Computed values

Within PBEsol, Sc₂GeS (R3̄m) is found to have a density of states within about 0.4 eV of the Fermi level of 0.348 states/eV per atom.
In_Al (site 2 of 3) in Sr₂AuAg₃Al₄ (C222) (site fraction 1/12) was studied in r2SCAN+SOC, where its density of states within about 0.4 eV of the Fermi level equals 0.449 states/eV per atom.
Within HSE06, A15 trimolybdenum silicide (Pm3̄n) is found to have a density of states within about 0.4 eV of the Fermi level of 0.386 states/eV per atom.
Pb_Sn in Sc₄Ru₂GaSn (R3̄m) (site fraction 1/4) was studied in LDA, where its density of states within about 0.4 eV of the Fermi level equals 0.540 states/eV per atom.
Within r2SCAN, Baᵢ× in BaLaFeO₄ (I4mm) (35-site supercell) is found to have a density of states within about 0.4 eV of the Fermi level of 0.190 states/eV per atom, a spin polarisation near the Fermi level of -64.22 %, a net spin moment of the cell of 21.42 μB and a largest spin moment on one atom of 3.646 μB.
Within LDA, CaNiSi₂ (C2/c) is found to have a density of states within about 0.4 eV of the Fermi level of 0.417 states/eV per atom.
Co_Al× in Zr₂Co₂Al (P4/mbm) (30-site supercell) was studied in r2SCAN+rVV10, where its density of states within about 0.4 eV of the Fermi level equals 0.721 states/eV per atom, its spin polarisation near the Fermi level equals -10.65 %, its net spin moment of the cell equals 9.456 μB and its largest spin moment on one atom equals 1.627 μB.
rock-salt InAs (Fm-3m) was studied in LDA (remark: doubtful), where its density of states within about 0.4 eV of the Fermi level equals 0.558 states/eV per atom.
Within r2SCAN, Ta5WAu2 (P-4m2) is found to have a density of states within about 0.4 eV of the Fermi level of 1.061 states/eV per atom and an energy of mixing from W3Au and Ta3Au in the Pm-3n structure of -1.031 meV/atom.
Mn_Mg (7-fold site) in Mg₄PdZn₂ (R3̄m) (site fraction 1/16) was studied in MS-B86bl, where its density of states within about 0.4 eV of the Fermi level equals 0.344 states/eV per atom, its spin polarisation near the Fermi level equals -8.44 %, its net spin moment of the cell equals 4.222 μB and its largest spin moment on one atom equals 4.052 μB.
Zr₂PdNi₃In₂ (P4̄m2) was studied in HSE06, where its density of states within about 0.4 eV of the Fermi level equals 0.523 states/eV per atom.
Within rMS-RPBEl, TiPd6In (P4/mmm) is found to have a density of states within about 0.4 eV of the Fermi level of 0.527 states/eV per atom.